Calculated properties

AM05 run on ordered Ge0.75Si0.25O2 in Cmmm, orthorhombic, +0.5% (100) biaxial strain finished: calculated direct band gap = 1.503 eV